DFT results

* gaseous AlClI, name: chloroiodoaluminium: binary-encounter-Bethe (BEB) theory on Hartree-Fock orbitals with an ωB97M-V threshold (remark: not checked against measurements) Maxwellian EII rate coefficient at kT_e = 2 eV 6e-16 m³/s, Maxwellian EII rate coefficient at kT_e = 3 eV 4.1e-15 m³/s, Maxwellian EII rate coefficient at kT_e = 5 eV 2.3e-14 m³/s, Maxwellian EII rate coefficient at kT_e = 10 eV 1e-13 m³/s
* reaction Ni(Me-amd)2(g) + 2 SiH3N(CH3)2(g) → NiSi2(s) + 2 HMe-amd(g) + 2 CH3NCH2(g) + 3 H2(g), HMe-amd: N,N'-dimethylacetamidine, Me-amd: N,N'-dimethylacetamidinate: CCSD(T) with measured sublimation enthalpies and rev-vdW-DF2's formation energy of the solid 298 K reaction enthalpy 0.27 eV
* amorphous InGaZnO4 of low density (5.24 g/cm³), O atom (bonded to 2 In and 1 Zn; to 3 In and 1 Zn without the defect; 2.58 Å from the defect) at an O vacancy (charge +2; the missing O was bonded to 2 In and 2 Zn; nearest metals Zn at 2.3 Å, In at 2.5 Å, Zn at 3.1 Å, Ga at 3.3 Å and In at 3.3 Å): LAK on r²SCAN geometries (remark: such values missed their lab check; a learned potential made the glass) ¹⁷O QCC (C_Q) 4.27 MHz
* Ge(100) slab with O surface coverage of 18.8 atoms per square nanometre, built from the bare p(2×2) surface with buckled dimers, surface area of 1.28 nm² per cell: r²SCAN+rVV10 (remark: a rebuilt layer, which a real surface needn't reach) number of broken back bonds per cell 24
* gas-phase dissociation YH(OMe)2 → Y(OMe)2 + H: ωB97M-V//ωB97X-D3(BJ) (remark: not checked against measurements) bond strength (BDE, 0 K) 3.03 eV
* fluorine adatom on the clean RuAl (110) surface, coverage of 1.00 nm⁻²: r²SCAN+rVV10 (remark: this method missed its lab check) electronic adsorption energy ΔE$_{ads}$, exothermic negative -4.63 eV, adsorption energy per half F$_2$ molecule consumed, free F$_2$ as reference -3.77 eV
* amorphous Si$_3$N$_4$ with surface densities of 4.3 NH$_2$ and 4.3 NH per nm², reaction [C2H3O2]* + Ru(tmm)(CO)3 → [C2H3O2]Ru(tmm)(CO)2* + CO (Ru(tmm)(CO)3 = tricarbonyl(trimethylenemethane)ruthenium) at a full inhibitor layer of acetic acid (bound by AcOH + NH2* → C2H3O2* + NH3; 4.3 per nm²), A = 1.16 nm² per cell: r²SCAN+rVV10 (remark: an unconfirmed saddle; one patch of a glass that a learned potential made; the slab has a lower form) Ru–O distance of the forming or breaking bond in the activated complex 2.65 Å, Ru–C distance of the forming or breaking bond in the activated complex 2.72 Å
* TiCpNCl2 adsorbed on N/Ti-terminated TiN(100): optB88-vdW//rev-vdW-DF2 (remark: the same calculation in rev-vdW-DF2 missed its lab check) E$_{form}$ (ref. Ti(s), CH$_4$(g), HCl(g), NH$_3$(g), H$_2$(g)) -0.18 eV
* diamond cubic elemental silicon, Cr–C complex (Cr$_\text{i}$–C$_\text{Si}$), charge 0, spin 2, about Cs symmetry, nucleus: Si with 4 Si at 2.31 to 2.39 Å and 1 Cr at 2.57 Å, 2.57 Å from the atom with the most spin: HSE06 (remark: the isotropic part lacks core polarization) isotropic hyperfine constant a(²⁹Si) 6.88 MHz, anisotropic HF interaction constant b for ²⁹Si (defined by A∥ = a + 2b) 0.28 MHz
* the product complex of the gas-phase reaction Hf(N(CH3)2)3Cp + Si(OH)(NH2)3 → Hf(OSi(NH2)3)(N(CH3)2)2Cp + HN(CH3)2, singlet; second reactant: a molecular model of a silanol on nitride; surface modeled: silicon nitride: ωB97X-D3(BJ) hydrogen–nitrogen distance for the bond that the reaction forms 1.02 Å, bond order (Mayer) of the H–N bond formed on going from reactants to products 0.92
* amorphous HfO$_2$ surface with an OH density of 6.7 nm⁻², reaction toluidine → toluidine* (which only swaps a proton with the surface; toluidine = p-toluidine), lateral cell area 1.19 nm², under 10 Pa of gas: transition-state theory on ωB97M-V//r²SCAN+rVV10 (remark: r2SCAN+rVV10 missed its lab check on sticking probabilities; one patch of a glass that a learned potential made; other bonds change too; the step only swaps a proton, and leaves the molecule whole) common logarithm of the rate coefficient for the reverse process (per second) at 250 °C 1.3
* gaseous ScCl3(OH2), name: aquatrichloroscandium: ωB97X-D3(BJ) ∠(Cl–Sc–O)_max 108 °
* wurtzite AlN with Mg on 12.5% of the cation sites and Ti on 12.5% of the cation sites, stress-free, one quasi-random Al36Mg6Ti6N48 cell, lowest unconstrained path found for polarization reversal in 48 formula units: HSE06 on r²SCAN+rVV10 geometries (remark: not checked against measurements) activation barrier for ferroelectric switching 67.7 meV per formula unit
* the reaction ZnBr* + H* → Zn* + HBr* on W(110): r²SCAN+rVV10//rev-vdW-DF2 (remark: the same calculation in rev-vdW-DF2 missed its lab check; a lower path, on which other bonds change too, may exist; no saddle, and the path may rise further) top of the proposed energy profile, referenced to the individually adsorbed reactants 2.32 eV
* alpha-quartz silicon(IV) oxide (space group P3$_2$21), Cu–C complex (Cu$_\text{i}$–C$_\text{Si}$), charge +2, spin 1/2, about C1 symmetry, nucleus: O with 2 Si at 1.67 to 1.68 Å and 1 Cu at 1.94 Å, 1.94 Å from the atom with the most spin: DD-PBE0 on HSE06 geometries ¹⁷O isotropic hyperfine coupling constant -18.2 MHz, ¹⁷O anisotropic HFCC A$_{aniso}$ (A∥ = A$_{iso}$ + 2A_aniso) -4.28 MHz, ¹⁷O C$_Q$ 5.08 MHz, spin density integrated over the atom's Voronoi cell 0.017 electrons
* bare cubic TaN(100), distorted, Cl atom (bonded to Ta of the surface) of reacted SiMe3Cl (split into C3H9Si (on Ta) and Cl (on Ta)), coverage 0.65 per nm²: r²SCAN ΔSCF on r²SCAN+rVV10 geometries (remark: its lab check passed, but had no case like this; the thin slab distorts; the surface is metastable, as it has a lower form; the slab is probably too thin, so it may be 0.4 eV off; other products may be lower) Cl 2p3/2 core-level binding energy relative to E$_F$ (calibrated against one experimental peak) 198.47 eV
* dissociation of [Ce(C$_2$O$_4$)(H$_2$O)$_6$]⁺ into [Ce(C$_2$O$_4$)(OH)(H$_2$O)$_4$], H$_2$O and H⁺ in water, ligand, in any protonation state: oxalate: PBE0-D3(BJ)/SMD//B3LYP-D4 with no outer waters and a literature proton hydration energy (remark: the same calculation in ωB97M-V/SMD missed its lab check; the method's mean absolute error on like measurements is 4.1 log units; a structure keeps a stray imaginary mode) acidity constant pK_a at 25 °C 10.1
* gas-phase ion-pair formation e⁻ + SiH(NEt2) → Si(NEt2)⁺ + H⁻ + e⁻: PBE0-D3(BJ)//ωB97X-D3(BJ) (remark: not checked against measurements) E$_{th}$ (thermochemical, 0 K) 8.59 eV
* molybdenum rhodium phosphide MoRhP (space group Pnma), DFT-r2SCAN optimised structure, b$_0$ < a$_0$ < c$_0$: PBEsol ρλ along the a axis at constant λ 34.4 ×10⁻¹⁶ Ω m², b-axis ρ₀λ figure of merit in the constant-mean-free-path approximation 16.3 ×10⁻¹⁶ Ω m², ρ₀λ product along c (constant mean free path approximation) 39.7 ×10⁻¹⁶ Ω m², product of bulk resistivity and electron mean free path ρ$_{0λ}$ (constant λ, conductivity averaged over directions) 26.0 ×10⁻¹⁶ Ω m²
* a single Ir adatom at a close-packed step of Rh(100): PBEsol nearest-neighbour distance to Rh at the foot of the step 2.49 Å, q$_{Bader}$ at the step foot -0.13 e, absolute Hirshfeld spin moment at the foot of the step 0.00 μB
* ordered Hf$_{0.5}$Zr$_{0.5}$O$_2$ (space group Pc), Zr vacancy, polar orthorhombic phase, Hf and Zr in alternate (001) planes, charge -1, spin 1/2, about C1 symmetry, nucleus: O with 2 Hf at 2.15 to 2.22 Å and 2 Zr at 2.16 to 2.32 Å, 2.48 Å from the atom with the most spin: PBEsol on HSE06 geometries (remark: the state is in doubt) ¹⁷O isotropic hyperfine coupling constant -1.09 MHz, ¹⁷O anisotropic HFCC A$_{aniso}$ (A∥ = A$_{iso}$ + 2A_aniso) -5.27 MHz, ¹⁷O C$_Q$ -1.00 MHz, spin density integrated over the atom's Voronoi cell 0.032 electrons
* Ruddlesden-Popper Sr$_3$Ti$_2$O$_7$ with 2 Ti replaced by Hf per 2 formula units, lowest arrangement found, stress-free, space group Cc, the ideal Ruddlesden-Popper cell's axes a ≤ b: PBEsol (remark: the same calculation in r2SCAN+rVV10 missed its lab check; the cell is polar, so this may be a frozen ferroelectric's response) ω$_{soft}$ (E ∥ a) 157 cm-1, frequency of the b-polarised soft phonon 157 cm-1, frequency of the c-polarised soft phonon 210 cm-1, fraction of the a-axis ionic permittivity due to the soft mode 0.15, fractional soft-mode contribution to ε$_{ion}$ along b 0.15, soft-mode share of the c-axis lattice permittivity 0.17
* substrate-free ZrO$_2$ film 8 cation layers thick, cut parallel to the (110) plane of the monoclinic P21/c crystal, 2 F in place of one O, substitution density 2 per 39 Å² on each surface: one-shot HSE06 on r²SCAN+rVV10 orbitals and geometries (remark: not checked against measurements; the k-mesh can miss a band edge) χ (bulk CBM, two-surface average) 5.08 eV
* gas-phase reaction MoBr4 + NH3 → MoBr3(NH2) + HBr: r²SCAN-D4//PBE0-D3(BJ) (remark: not checked against measurements; the barrier from the reactants' complex may be much higher) Δ‡H (one step, 298 K, from separated reactants) 63.5 kJ/mol
* an isolated pair of neutral K and Re atoms, lowest electronic state found, relative to the separate atoms: scalar-relativistic LDA (remark: not checked against measurements; lacks spin-orbit coupling, which matters here) interaction potential at an internuclear distance of 1 Å 138.7 eV, interaction potential at an internuclear distance of 1.1 Å 88.00 eV, interaction potential at an internuclear distance of 1.2 Å 56.86 eV, interaction potential at an internuclear distance of 1.3 Å 37.10 eV, interaction potential at an internuclear distance of 1.4 Å 24.13 eV, interaction potential at an internuclear distance of 1.5 Å 15.33 eV
* hcp Ru(0001) / C11b Re2Al(103) junction, stacking listed from the bottom, 18:6 coincidence supercell, up to 2.8% strain, close-packed rows aligned: r2SCAN (remark: this method missed its lab check; an idealized interface; it has moments that may be an artifact; a lower structure may exist) work of adhesion between the lower Ru and the upper Re$_2$Al 5.17 J/m²
* TiO$_2$:N (rutile, 2 N_O and 1 V_O in 16 formula units), most stable configuration found, fully relaxed cell, monoclinic Cm, parent rutile axes with a ≤ b, monodomain, constant strain, T = 0 K: r²SCAN+rVV10 with PBEsol's Born charges and ε∞ (remark: this method missed its lab check; the cell is polar, so this may be a frozen ferroelectric's response; undoped rutile TiO2 comes out much too soft) lowest principal static k-value 118, intermediate principal value of the static permittivity tensor 128, maximum principal static relative permittivity 432
* bare (10-10)-oriented GaN substrate, etch step (*Cl)2(*N)GaCl → the surface without it + GaCl3(g) (GaCl3 leaving; once the site has reacted with 3 Cl2), simulation cell of 0.99 nm²: r²SCAN+rVV10 HOMO level of the slab before the etch step (E$_{vac}$ = 0) -6.01 eV, pre-reaction lowest unoccupied energy level of the slab with respect to vacuum -4.65 eV, highest occupied eigenvalue of the reacted slab, referenced to the vacuum level, with no gas-phase products present -5.40 eV, bottom of the slab's unoccupied states relative to vacuum at the end of the step, with any evolved gas removed -3.82 eV
* gaseous AsH2Cl⁺, doublet, cation of: chloroarsine: ωB97X-D3(BJ) zero-point vibrational energy (ZPVE) 0.459 eV
* bulk solid Co(SiF$_3$)(CO)$_4$, molecular crystal, space group Cmce, 4 formula units per primitive cell: r²SCAN-D4//rev-vdW-DF2 (remark: the same calculation in rev-vdW-DF2 missed its lab check on differences between like compounds) electronic energy change on sublimation (no vibrational terms) 67.0 kJ/mol, heat of sublimation at 298 K 62.2 kJ/mol, D4 dispersion contribution to the static sublimation energy 38.5 kJ/mol
* a-InGaZnO (In:Ga:Zn = 1:3:6), H atom (neighbours Ga at 1.53 Å (which has 3 O); nearest O at 2.72 and 2.78 Å; H at 2.01 Å) at an O vacancy holding two H (charge 0; as two H on metals; the missing O was bonded to 1 In, 1 Ga and 1 Zn; nearest metals Ga at 2.2 Å, Zn at 2.2 Å, In at 2.3 Å, Zn at 3.3 Å and Zn at 3.5 Å): LAK on r²SCAN geometries (remark: such values missed their lab check, which had only other elements; a learned potential made the glass) C_Q(²H) 0.087 MHz, EFG asymmetry parameter η 0.01
* diffusion of the Al vacancy in bulk L12 Al3Sc: RPBE (remark: not checked against measurements) migration energy (E$_m$) 0.91 eV